Calculated properties

KBrF2 (#166) was studied in PBEsol, where its effective mass of electrons equals 1.05 m₀.